{"formula": "β-Si3N4 (0001) surface without adsorbates", "case": "surface N atom (bonded to 2 Si, and to C of the adsorbate; 0.3 Å below the adsorbate-free surface's top heavy atom) beside reacted dicobalt hexacarbonyl tert-butylacetylene (split into C12H9Co2O6 (on N and Si) and H (on N)), coverage 0.67 per nm²", "xc": "PBEsol ΔSCF on r²SCAN+rVV10 geometries", "remark": "its lab check passed, but had no case like this; the surface is metastable, as it has a lower form; other products may be lower", "N 1s binding energy (referenced to the vacuum level of the adsorbate-free surface, calibrated to one measured line) [eV]": 403.63, "nitrogen 1s core-electron binding energy shift (ΔCEBE) from the same level in the substrate [eV]": 0.82}
{"formula": "fluorinated (-111) facet of m-HfO2 (θ_F = 18.3 nm⁻²)", "case": "N atom (bonded to 2 C and Zr; one of 2 alike) of intact adsorbed Zr(NMe2)4, coverage 0.76 per nm²", "xc": "HSE06 ΔSCF on r²SCAN+rVV10 geometries", "remark": "its lab check passed, but had no case like this; the surface is metastable, as it has a lower form; a bond of the surface opens", "N 1s binding energy (referenced to the vacuum level of the adsorbate-free surface, calibrated to one measured line) [eV]": 404.48}
{"formula": "(101) facet of SiO2 in the α-cristobalite phase capped with 4.9 NH2 per nm²", "case": "surface N atom (bonded to 2 H and Si, and to Zr of the adsorbate; 0.4 Å below the adsorbate-free surface's top heavy atom) beside the adsorbed product of the step N-H* + Zr(NMe2)4 → N-Zr(NMe2)3* + HNMe2, coverage 0.61 per nm²", "xc": "r²SCAN ΔSCF on r²SCAN+rVV10 geometries", "remark": "its lab check passed, but had no case like this; one of several forms of this termination; the surface is metastable, as it has a lower form; the product may have lower forms", "N 1s binding energy (referenced to the vacuum level of the adsorbate-free surface, calibrated to one measured line) [eV]": 403.37}
{"formula": "clean α-Al2O3(1-102) surface", "case": "N atom (bonded to 2 H and C, and to Al of the surface; donating an H bond to O) of intact adsorbed aniline, coverage 0.82 per nm²", "xc": "PBEsol ΔSCF on r²SCAN+rVV10 geometries", "N 1s binding energy (referenced to the vacuum level of the adsorbate-free surface, calibrated to one measured line) [eV]": 405.81}
{"formula": "clean c-TaN(100) with a distorted structure", "case": "surface N atom (bonded to 2 Ta, and to Si of the adsorbate; 0.9 Å above the adsorbate-free surface's top heavy atom) beside reacted SiH3 (split into SiH (on N and Ta) and 2 × H (on Ta)), coverage 0.65 per nm²", "xc": "r²SCAN ΔSCF on r²SCAN+rVV10 geometries", "remark": "its lab check passed, but had no case like this; the thin slab distorts; the surface is metastable, as it has a lower form; the slab is probably too thin, so it may be 0.4 eV off; other products may be lower", "E_B(N 1s) (E_F = 0, calibrated to one experimental line) [eV]": 396.49, "nitrogen 1s core-electron binding energy shift (ΔCEBE) from the same level in the substrate [eV]": -1.93, "N 1s core-level shift excluding final-state screening, relative to the same line of the substrate [eV]": -2.12, "N 1s final-state shift vs. the substrate line [eV]": 0.19}
{"formula": "Ru(0001) slab with H adatoms in threefold fcc sites at full monolayer coverage", "case": "N atom (in a molecule with no bond to the surface; bonded to 2 C and Si) of intact adsorbed SiMe3(NMe2), coverage 0.99 per nm²", "xc": "RPBE ΔSCF on r²SCAN+rVV10 geometries", "remark": "its lab check passed, but had no case like this; the hole is probably overscreened in this small cell", "E_B(N 1s) (E_F = 0, calibrated to one experimental line) [eV]": 397.91}
{"formula": "bare Si(100), with buckled dimers (p(2×2))", "case": "N atom (in C4H12NSi; bonded to 2 C and Si, and to Si of the surface) of reacted SiH2(NEt2)2 (split into C4H12NSi (on Si) and C4H10N (on Si)), coverage 0.42 per nm²", "xc": "PBEsol ΔSCF on r²SCAN+rVV10 geometries", "remark": "its lab check passed, but had no case like this; other products may be lower", "N 1s binding energy (referenced to the vacuum level of the adsorbate-free surface, calibrated to one measured line) [eV]": 405.15}
{"formula": "hydroxyl-covered monoclinic ZrO2(-111) with a bridging OH density of 4.5 × 10¹⁴ cm⁻²", "case": "N atom (bonded to 2 C and Si, and to Zr of the surface; one of 2 alike) of intact adsorbed SiH(NMe2)3, coverage 0.75 per nm²", "xc": "HSE06 ΔSCF on r²SCAN+rVV10 geometries", "remark": "its lab check passed, but had no case like this; a bond of the surface opens", "N 1s binding energy (referenced to the vacuum level of the adsorbate-free surface, calibrated to one measured line) [eV]": 403.98}
{"formula": "TiN(111), with a full layer of O in the places of the next N, and H on one O in three", "case": "N atom (in C11H24HfN3, which has no bond to the surface; bonded to 2 C and Hf; one of 2 alike) of reacted HfCp(NMe2)3 (turned into C11H24HfN3 (with H from the slab, with no bond to the surface)), coverage 0.62 per nm²", "xc": "PBEsol ΔSCF on r²SCAN+rVV10 geometries", "remark": "its lab check passed, but had no case like this; an idealized termination; other products may be lower; the hole is probably overscreened in this small cell; a charge-transfer final state, so the main line may lie higher", "E_B(N 1s) (E_F = 0, calibrated to one experimental line) [eV]": 399.78, "nitrogen 1s core-electron binding energy shift (ΔCEBE) from the same level in the substrate [eV]": 2.34}
{"formula": "pristine Pd(111)", "case": "N atom (in C6H18N3Ti; bonded to 2 C and Ti, and to Pd of the surface; one of 2 alike) of the adsorbed product of the step Ti(NMe2)4 → Ti(NMe2)3* + NMe2*, coverage 0.95 per nm²", "xc": "r²SCAN ΔSCF on r²SCAN+rVV10 geometries", "remark": "its lab check passed, but had no case like this; the product may have lower forms", "E_B(N 1s) (E_F = 0, calibrated to one experimental line) [eV]": 398.08}
{"formula": "amorphous Al2O3 on amorphous InGaZn4O7", "case": "added N atom (bonded to 4 Al at 1.84 to 1.86 Å; 2.1 Å into the amorphous Al2O3 from the interface) at an O vacancy with 2 N in place of 2 O beside it (charge 0; 0.7 Å into the amorphous Al2O3 from the interface) in a stack", "xc": "HSE06 ΔSCF", "remark": "atoms' shifts narrowly missed their lab check; one small model of the interface; includes a wider rearrangement of the stack; atoms move off their sites", "core-level N 1s binding energy (on a scale that puts the mean O 1s line of the amorphous Al2O3 at 531 eV, calibrated to one measured line of each element) [eV]": 396.56}
{"formula": "AlN(10-10), with one NH2 on each top Al and one H on each top N", "case": "surface N atom (bonded to Al, and to Ta of the adsorbate; accepting 2 H bonds from N; level with the adsorbate-free surface's top heavy atom) beside the adsorbed product of the step N-H* + N-Ta(NH2)4* → (N)2Ta(NH2)3* + NH3 (earlier: TaCl5 binds at N-H and loses Cl as HCl, then NH3 replaces the grafted group's Cl with NH2, releasing HCl (four times)), coverage 1.08 per nm²", "xc": "HSE06 ΔSCF on r²SCAN+rVV10 geometries", "remark": "its lab check passed, but had no case like this; one NH2 had gained or lost an atom beforehand, which the equation doesn't show; the product may have lower forms", "N 1s binding energy (referenced to the vacuum level of the adsorbate-free surface, calibrated to one measured line) [eV]": 399.98, "nitrogen 1s core-electron binding energy shift (ΔCEBE) from the same level in the substrate [eV]": -0.96}